Simulation summary

Crystal  Symmetry  Case  Theory  Remark  Result
hexagonal PbPt  -  -  r²SCAN + Boltzmann transport  this method missed its lab check  electron mean free path at 295 K, as ρλ over the phonon-limited resistivity (along a) 6.38 nm; electron mean free path at 295 K, as ρλ over the phonon-limited resistivity (along c) 5.57 nm; current-weighted electron mean free path at 295 K (along a) 7.24 nm; current-weighted electron mean free path at 295 K (along c) 6.87 nm
alpha-MoSi2  I4/mmm  -  RPBE + Boltzmann transport  the same calculation in r2SCAN missed its lab check  electron mean free path at 295 K, as ρλ over the phonon-limited resistivity (along a) 30.8 nm; electron mean free path at 295 K, as ρλ over the phonon-limited resistivity (along c) 33.6 nm; current-weighted electron mean free path at 295 K (along a) 32.9 nm; current-weighted electron mean free path at 295 K (along c) 34.5 nm
PbHf2C  P63/mmc  -  r²SCAN + Boltzmann transport  this method missed its lab check  electron mean free path at 295 K, as ρλ over the phonon-limited resistivity (along a) 8.01 nm; electron mean free path at 295 K, as ρλ over the phonon-limited resistivity (along c) 7.42 nm; current-weighted electron mean free path at 295 K (along a) 8.49 nm; current-weighted electron mean free path at 295 K (along c) 8.04 nm
L12 Ir3Zr  Pm-3m  -  r²SCAN with spin–orbit coupling + Boltzmann transport  the same calculation in r2SCAN missed its lab check  electron mean free path at 295 K, as ρλ over the phonon-limited resistivity 7.65 nm; current-weighted electron mean free path at 295 K 9.67 nm
MoP  P-6m2  -  r²SCAN + Boltzmann transport  this method missed its lab check  electron mean free path at 295 K, as ρλ over the phonon-limited resistivity (along a) 10.6 nm; electron mean free path at 295 K, as ρλ over the phonon-limited resistivity (along c) 10.2 nm; current-weighted electron mean free path at 295 K (along a) 10.9 nm; current-weighted electron mean free path at 295 K (along c) 10.9 nm
B19 AuCd  Pmma  -  r²SCAN + Boltzmann transport  this method missed its lab check  electron mean free path at 295 K, as ρλ over the phonon-limited resistivity (along a) 13.0 nm; electron mean free path at 295 K, as ρλ over the phonon-limited resistivity (along b) 11.4 nm; electron mean free path at 295 K, as ρλ over the phonon-limited resistivity (along c) 11.8 nm; current-weighted electron mean free path at 295 K (along a) 13.4 nm; current-weighted electron mean free path at 295 K (along b) 12.2 nm; current-weighted electron mean free path at 295 K (along c) 12.2 nm
C49 ZrSi2  -  -  r²SCAN with spin–orbit coupling + Boltzmann transport  the same calculation in r2SCAN missed its lab check  electron mean free path at 295 K, as ρλ over the phonon-limited resistivity (along a) 15.2 nm; electron mean free path at 295 K, as ρλ over the phonon-limited resistivity (along b) 12.2 nm; electron mean free path at 295 K, as ρλ over the phonon-limited resistivity (along c) 15.1 nm; current-weighted electron mean free path at 295 K (along a) 16.9 nm; current-weighted electron mean free path at 295 K (along b) 13.0 nm; current-weighted electron mean free path at 295 K (along c) 16.6 nm
Pd2CaP2  I4/mmm  -  RPBE + Boltzmann transport  the same calculation in r2SCAN missed its lab check  electron mean free path at 295 K, as ρλ over the phonon-limited resistivity (along a) 5.04 nm; electron mean free path at 295 K, as ρλ over the phonon-limited resistivity (along c) 7.76 nm; current-weighted electron mean free path at 295 K (along a) 6.02 nm; current-weighted electron mean free path at 295 K (along c) 8.22 nm
Ni2SrGe  P63/mmc  -  r²SCAN + Boltzmann transport  this method missed its lab check  electron mean free path at 295 K, as ρλ over the phonon-limited resistivity (along a) 9.63 nm; electron mean free path at 295 K, as ρλ over the phonon-limited resistivity (along c) 7.98 nm; current-weighted electron mean free path at 295 K (along a) 9.84 nm; current-weighted electron mean free path at 295 K (along c) 10.3 nm
L12 Ir3Ta  -  -  PBEsol + Boltzmann transport  the same calculation in r2SCAN missed its lab check  electron mean free path at 295 K, as ρλ over the phonon-limited resistivity 16.4 nm; current-weighted electron mean free path at 295 K 19.8 nm
Mg2Cu3Si  P63/mmc  -  r²SCAN + Boltzmann transport  this method missed its lab check  electron mean free path at 295 K, as ρλ over the phonon-limited resistivity (along a) 20.5 nm; electron mean free path at 295 K, as ρλ over the phonon-limited resistivity (along c) 21.3 nm; current-weighted electron mean free path at 295 K (along a) 22.3 nm; current-weighted electron mean free path at 295 K (along c) 21.8 nm
AlB2-type VB2  -  -  RPBE + Boltzmann transport  the same calculation in r2SCAN missed its lab check  electron mean free path at 295 K, as ρλ over the phonon-limited resistivity (along a) 8.25 nm; electron mean free path at 295 K, as ρλ over the phonon-limited resistivity (along c) 8.98 nm; current-weighted electron mean free path at 295 K (along a) 8.77 nm; current-weighted electron mean free path at 295 K (along c) 9.42 nm
Al3Os2  I4/mmm  -  PBEsol + Boltzmann transport  the same calculation in r2SCAN missed its lab check  electron mean free path at 295 K, as ρλ over the phonon-limited resistivity (along a) 11.3 nm; electron mean free path at 295 K, as ρλ over the phonon-limited resistivity (along c) 9.12 nm; current-weighted electron mean free path at 295 K (along a) 13.1 nm; current-weighted electron mean free path at 295 K (along c) 9.18 nm
B20 RhSi  P213  -  r²SCAN with spin–orbit coupling + Boltzmann transport  the same calculation in r2SCAN missed its lab check  electron mean free path at 295 K, as ρλ over the phonon-limited resistivity 12.0 nm; current-weighted electron mean free path at 295 K 16.2 nm
CaCu5-type Cu5La  P6/mmm  -  PBEsol + Boltzmann transport  the same calculation in r2SCAN missed its lab check; the phonons aren't converged  electron mean free path at 295 K, as ρλ over the phonon-limited resistivity (along a) 4.54 nm; electron mean free path at 295 K, as ρλ over the phonon-limited resistivity (along c) 4.69 nm; current-weighted electron mean free path at 295 K (along a) 5.54 nm; current-weighted electron mean free path at 295 K (along c) 5.28 nm
L12 Ir3Hf  -  -  r²SCAN + Boltzmann transport  this method missed its lab check  electron mean free path at 295 K, as ρλ over the phonon-limited resistivity 8.02 nm; current-weighted electron mean free path at 295 K 10.2 nm
CrB-type CaSi  -  -  PBEsol + Boltzmann transport  the same calculation in r2SCAN missed its lab check  electron mean free path at 295 K, as ρλ over the phonon-limited resistivity (along a) 6.92 nm; electron mean free path at 295 K, as ρλ over the phonon-limited resistivity (along b) 7.46 nm; electron mean free path at 295 K, as ρλ over the phonon-limited resistivity (along c) 8.47 nm; current-weighted electron mean free path at 295 K (along a) 7.88 nm; current-weighted electron mean free path at 295 K (along b) 9.19 nm; current-weighted electron mean free path at 295 K (along c) 9.72 nm
C40 NbSi2  -  -  r²SCAN + Boltzmann transport  this method missed its lab check  electron mean free path at 295 K, as ρλ over the phonon-limited resistivity (along a) 5.06 nm; electron mean free path at 295 K, as ρλ over the phonon-limited resistivity (along c) 9.49 nm; current-weighted electron mean free path at 295 K (along a) 5.85 nm; current-weighted electron mean free path at 295 K (along c) 12.4 nm
ZrCo2Si2  I4/mmm  -  r²SCAN + Boltzmann transport  this method missed its lab check  electron mean free path at 295 K, as ρλ over the phonon-limited resistivity (along a) 9.66 nm; electron mean free path at 295 K, as ρλ over the phonon-limited resistivity (along c) 11.7 nm; current-weighted electron mean free path at 295 K (along a) 11.0 nm; current-weighted electron mean free path at 295 K (along c) 12.3 nm
InTi2C MAX phase  -  -  PBEsol + Boltzmann transport  the same calculation in r2SCAN missed its lab check  electron mean free path at 295 K, as ρλ over the phonon-limited resistivity (along a) 17.5 nm; electron mean free path at 295 K, as ρλ over the phonon-limited resistivity (along c) 18.9 nm; current-weighted electron mean free path at 295 K (along a) 19.2 nm; current-weighted electron mean free path at 295 K (along c) 19.0 nm
Re2C  P63/mmc  -  r²SCAN + Boltzmann transport  this method missed its lab check  electron mean free path at 295 K, as ρλ over the phonon-limited resistivity (along a) 14.6 nm; electron mean free path at 295 K, as ρλ over the phonon-limited resistivity (along c) 15.4 nm; current-weighted electron mean free path at 295 K (along a) 14.9 nm; current-weighted electron mean free path at 295 K (along c) 16.2 nm
B19 IrMo  -  -  r²SCAN + Boltzmann transport  this method missed its lab check; the phonons aren't converged  electron mean free path at 295 K, as ρλ over the phonon-limited resistivity (along a) 5.70 nm; electron mean free path at 295 K, as ρλ over the phonon-limited resistivity (along b) 5.41 nm; electron mean free path at 295 K, as ρλ over the phonon-limited resistivity (along c) 7.39 nm; current-weighted electron mean free path at 295 K (along a) 7.18 nm; current-weighted electron mean free path at 295 K (along b) 6.62 nm; current-weighted electron mean free path at 295 K (along c) 8.03 nm
D022 NbAl3  I4/mmm  D0_22 structure  PBEsol + Boltzmann transport  the same calculation in r2SCAN missed its lab check  electron mean free path at 295 K, as ρλ over the phonon-limited resistivity (along a) 33.9 nm; electron mean free path at 295 K, as ρλ over the phonon-limited resistivity (along c) 29.3 nm; current-weighted electron mean free path at 295 K (along a) 42.3 nm; current-weighted electron mean free path at 295 K (along c) 42.6 nm
Cu2Cd Laves phase  P63/mmc  -  r²SCAN + Boltzmann transport  this method missed its lab check  electron mean free path at 295 K, as ρλ over the phonon-limited resistivity (along a) 14.2 nm; electron mean free path at 295 K, as ρλ over the phonon-limited resistivity (along c) 13.2 nm; current-weighted electron mean free path at 295 K (along a) 16.0 nm; current-weighted electron mean free path at 295 K (along c) 14.2 nm
Ag2SrGe2  I4/mmm  -  r²SCAN with spin–orbit coupling + Boltzmann transport  the same calculation in r2SCAN missed its lab check  electron mean free path at 295 K, as ρλ over the phonon-limited resistivity (along a) 11.9 nm; electron mean free path at 295 K, as ρλ over the phonon-limited resistivity (along c) 13.2 nm; current-weighted electron mean free path at 295 K (along a) 12.5 nm; current-weighted electron mean free path at 295 K (along c) 13.5 nm
D022 TaAl3  I4/mmm  D0_22 structure  RPBE + Boltzmann transport  the same calculation in r2SCAN missed its lab check  electron mean free path at 295 K, as ρλ over the phonon-limited resistivity (along a) 23.1 nm; electron mean free path at 295 K, as ρλ over the phonon-limited resistivity (along c) 16.4 nm; current-weighted electron mean free path at 295 K (along a) 30.1 nm; current-weighted electron mean free path at 295 K (along c) 22.9 nm
PbTi2C  P63/mmc  -  RPBE + Boltzmann transport  the same calculation in r2SCAN missed its lab check  electron mean free path at 295 K, as ρλ over the phonon-limited resistivity (along a) 6.22 nm; electron mean free path at 295 K, as ρλ over the phonon-limited resistivity (along c) 5.90 nm; current-weighted electron mean free path at 295 K (along a) 6.84 nm; current-weighted electron mean free path at 295 K (along c) 6.45 nm
PtIn2  Fm-3m  -  RPBE + Boltzmann transport  the same calculation in r2SCAN missed its lab check  electron mean free path at 295 K, as ρλ over the phonon-limited resistivity 14.2 nm; current-weighted electron mean free path at 295 K 15.0 nm
tetragonal YC2  -  -  RPBE + Boltzmann transport  the same calculation in r2SCAN missed its lab check  electron mean free path at 295 K, as ρλ over the phonon-limited resistivity (along a) 5.84 nm; electron mean free path at 295 K, as ρλ over the phonon-limited resistivity (along c) 7.10 nm; current-weighted electron mean free path at 295 K (along a) 6.35 nm; current-weighted electron mean free path at 295 K (along c) 7.07 nm
NiAs-type NiBi  P63/mmc  -  PBEsol + Boltzmann transport  the same calculation in r2SCAN missed its lab check  electron mean free path at 295 K, as ρλ over the phonon-limited resistivity (along a) 9.43 nm; electron mean free path at 295 K, as ρλ over the phonon-limited resistivity (along c) 8.97 nm; current-weighted electron mean free path at 295 K (along a) 10.3 nm; current-weighted electron mean free path at 295 K (along c) 10.5 nm
Heusler AlHfCu2  Fm-3m  -  r²SCAN + Boltzmann transport  this method missed its lab check  electron mean free path at 295 K, as ρλ over the phonon-limited resistivity 9.17 nm; current-weighted electron mean free path at 295 K 9.31 nm
Rh3Y2Ge  R-3m  -  r²SCAN with spin–orbit coupling + Boltzmann transport  the same calculation in r2SCAN missed its lab check  electron mean free path at 295 K, as ρλ over the phonon-limited resistivity (along a) 4.90 nm; electron mean free path at 295 K, as ρλ over the phonon-limited resistivity (along c) 4.92 nm; current-weighted electron mean free path at 295 K (along a) 5.78 nm; current-weighted electron mean free path at 295 K (along c) 5.26 nm